β-Si3N4, silicon–aluminum defect pair (Si_N–Al_Si), charge +1, spin 1/2, on the N site with 3 Si at a mean 1.73 Å, about C1 symmetry, nucleus: N with 2 Si at 1.68 to 1.71 Å and 1 Al at 1.79 Å, 2.67 Å from the atom with the most spin; HSE06 (remark: this charge is never the stable one; the sign means little, as η is near 1); ¹⁴N quadrupole coupling constant e²qQ/h -1.05 MHz; quadrupole asymmetry parameter 0.99
2H-AlN, zinc–magnesium defect pair (Zn_Al–Mg_Al), charge -1, spin 1/2, about Cs symmetry, nucleus: N with 4 Al at 1.88 to 1.90 Å, 2.95 Å from the atom with the most spin, mean of 2 alike; DD-PBE0 on HSE06 geometries (remark: the sign means little, as η is near 1); ¹⁴N quadrupole coupling constant e²qQ/h 0.10 MHz
wurtzite GaN in P63mc, F on N's site next to F on N's site, charge +1, spin 1/2, about C1 symmetry, nucleus: N with 4 Ga at 1.94 to 1.95 Å, 1.95 Å from the atom with the most spin; HSE06 (remark: this charge is never the stable one; the sign means little, as η is near 1); ¹⁴N quadrupole coupling constant e²qQ/h 0.23 MHz; quadrupole asymmetry parameter 0.90
Si2N2O in Cmc21, no. 36, nitrogen–boron defect pair (N_O–B_Si), charge 0, spin 1, about C1 symmetry, nucleus: N with 1 B at 1.59 Å and 1 Si at 1.80 Å, part of the defect and with the most spin; r²SCAN on HSE06 geometries; ¹⁴N quadrupole coupling constant e²qQ/h -3.22 MHz; net unpaired spin inside the atomic Voronoi polyhedron 1.528 electrons
InGaZnO4 (indium gallium zinc oxide) in P2/m, no. 10, nitrogen–nitrogen defect pair (N_O–N_O), Ga and Zn ordered in rows, charge +2, spin 1, on the O site with 2 Ga and 2 Zn at a mean 1.99 Å and the O site with 3 In and 1 Zn at a mean 2.12 Å, about C1 symmetry, nucleus: N with 1 N at 1.29 Å, 1 Ga at 2.00 Å and 2 Zn at 2.08 to 2.19 Å, part of the defect, 1.29 Å from the atom with the most spin; r²SCAN on HSE06 geometries (remark: the ground state is unsure); ¹⁴N quadrupole coupling constant e²qQ/h 1.37 MHz; net unpaired spin inside the atomic Voronoi polyhedron 0.668 electrons
hexagonal BN, vacancy–aluminum defect pair (Va_N–Al_B), at the measured lattice, charge 0, spin 1/2, about C2 symmetry, nucleus: N with 3 B at 1.43 to 1.47 Å, 1.43 Å from the atom with the most spin, mean of 2 alike; r²SCAN on HSE06 geometries; ¹⁴N quadrupole coupling constant e²qQ/h -0.31 MHz; net unpaired spin inside the atomic Voronoi polyhedron 0.030 electrons